DFT results

Compound & Symmetry & Method & Density of states within about 0.4 eV of the Fermi level [states/eV per atom] \\
\hline
Nb3Te5Se & Cm & vdW-DF3-opt2 & 0.789 \\